First-principles data

r2SCAN meta-GGA run on SrScAg₂ (No. 123), Mg-for-Ag substitution, 1/16 substitution finished: D(E) averaged from about 0.4 eV below to about 0.4 eV above EF = 0.780 states/eV per atom
AM05 run on Sr2AuAl7 (P4mm), neutral Au interstitial, 40-atom cell, from the pure elements (remark: doubtful: it includes the strain energy of another functional's geometry) finished: energy of formation = 0.88 eV
r2SCAN+rVV10 run on Nb₂Rh₃Ni₃ (No. 47), neutral antisite Ni on the Rh sublattice (site 1 of 3), calculated in a cell of 32 atoms finished: D(E) averaged from about 0.4 eV below to about 0.4 eV above EF = 0.532 states/eV per atom
rigid-ion Morse (force field) run on Mn₂Sn₃O₈ (No. 12), (100) surface plane, t_film = 10.0 Å finished: surface energy σ = 0.63 J m-2
WC run on Hf₃TiC₂N₂ (No. 123), neutral C vacancy (next to 6 Hf), 32 atoms per supercell, pure elements as reference (remark: doubtful: it includes the strain energy of another functional's geometry) finished: energy of formation = 1.97 eV
HSE06 hybrid DFT run on Sc3SiTe2 (C2/m), Sn substituting for Si, 1 in 6 finished: D(E) averaged from about 0.4 eV below to about 0.4 eV above EF = 0.324 states/eV per atom
DFT (PBEsol) run on Mo₂Mn₃Fe (No. 166) finished: average volume per atom = 11.9 Å³/atom
DFT (PBEsol) run on Zr5Te6 (P-3m1), Sn substituting for Zr (site 4 of 4), 1 in 15 finished: ΔE_sub = 2.40 eV
PET-OMAD-S (machine-learned potential) run on Ca₃Zn₂Ge₄ (No. 12), (010) surface plane, t_film = 6.3 Å finished: surface energy σ = 0.87 J m-2
HSE06 hybrid DFT run on CaMg₂CdTe₃Se (No. 71) finished: formation energy = -1.08 eV per atom
DFT (PBEsol) run on IrIn2, (110) film, about 9 Å thick finished: work function φ = 4.38 eV
rVV10 run on Sn3Ge3Se2Te4 (P1), Ga substituting for Ge (site 3 of 3), 1 in 6 finished: length of lattice vector a = 4.343 Å, unit-cell parameter b = 7.450 Å, cell length c = 11.90 Å, average nearest-neighbor distance at the 6-coordinate dopant site = 3.090 Å, relative change in mean atomic volume = -0.908 %
HISS run on Pt₂NiAl₄ (No. 166) finished: D(E) averaged from about 0.2 eV below to about 0.2 eV above EF = 0.321 states/eV per atom
DFT (PBEsol) run on BaCaZn (No. 129), (110) surface plane, t_film = 8.1 Å finished: surface energy σ = 0.50 J m-2
r2SCAN+D3(BJ) run on Hf₂VSnS₈ (No. 10) finished: average volume per atom = 21.6 Å³/atom
DFT-LDA run on Zr₇As₄ (No. 2), neutral As vacancy (site 3 of 4), calculated in a cell of 44 atoms finished: D(E) averaged from about 0.4 eV below to about 0.4 eV above EF = 0.771 states/eV per atom
r2SCAN+D3(BJ) run on CuPtSb (No. 64) (remark: doubtful: it includes the strain energy of another functional's geometry) finished: formation energy = -0.24 eV per atom
r2SCAN meta-GGA run on gamma-molybdenum monocarbide, Pt-for-Mo substitution, 1/18 substitution finished: ΔE_sub = 3.06 eV
r2SCAN meta-GGA run on rhodium metal (No. 166), (0001) surface plane, t_film = 4.4 Å finished: work function φ = 5.19 eV [experiment: Rh (Fm-3m): work function = 4.65 eV]
r2SCAN+D3(BJ) run on niobium disulfide (No. 166) finished: formation energy = -1.23 eV per atom [experiment: NbS2 (phase not stated): formation enthalpy = -1.23 eV/atom (298.15 K)]
PBEsol+DMFT run on NbVSb₄ (No. 8), (010) surface plane, t_film = 3.6 Å finished: calculated bandgap = 0.00 eV
r2SCAN meta-GGA run on HfRh2Zn (Fm-3m), neutral H interstitial, 32-atom cell finished: maximum host-atom displacement = 0.121 Å
r2SCAN+SOC run on Mg₂Sc₂Ag₃ (No. 166) finished: D(E) averaged from about 0.2 eV below to about 0.2 eV above EF = 0.500 states/eV per atom
SG4 run on Hf₅Fe₄Cu (No. 123), (101) surface plane, t_film = 9.1 Å finished: D(E) averaged from about 0.2 eV below to about 0.2 eV above EF = 0.802 states/eV per atom
r2SCAN meta-GGA run on Ce₅Fe₂B₆ (No. 166), neutral Ce vacancy (14-fold site), calculated in a cell of 52 atoms (remark: doubtful: this method may have relaxed the cell to another structure than the given one) finished: average nearest-neighbor outward relaxation at the defect site = 0.289 Å, maximum host-atom displacement = 0.289 Å
HSE06 hybrid DFT run on KPtF6 (R-3m), (11-20) surface, 3.8 Å film finished: work function φ = 9.12 eV
DFT (PBEsol) run on Sr₂AgAl (No. 11) finished: Debye temperature from elastic constants = 164.8 K
r2SCAN meta-GGA run on ScIn₂AlN₄ (No. 38) finished: calculated widest DOS gap near the Fermi level EF = 1.651 eV, calculated energy separation between the highest filled and lowest empty states = 1.651 eV
PET-MAD-S 1.6 (machine-learned potential) run on Sr2Zn5Sn3 (Cmm2), Ba substituting for Sr (next to 4 Sn and 12 Zn), 1 in 6 finished: ΔE_sub = -0.08 eV
MVS run on Ni₈Sb (No. 139) finished: D(E) averaged from about 0.2 eV below to about 0.2 eV above EF = 1.305 states/eV per atom, spin polarization around the Fermi energy = -73.83 %, largest single-site spin moment (m_max) = 0.606 μ_B
r2SCAN meta-GGA run on Co3Sn7 (Im-3m), neutral Co vacancy, 40-atom cell, Co-rich finished: energy of formation = 1.06 eV
DFT (PBEsol) run on InAl₃P₄ (No. 8), (010) surface plane, t_film = 7.9 Å finished: surface energy σ = 0.80 J m-2